tetragonal NbRu$_{2}$Ti (P4/mmm) | DFT-PBE | formation enthalpy -0.50 eV/atom
BaAgMn2F7 (Imma) | DFT (r2SCAN) | maximum atom-resolved spin moment 4.620 μB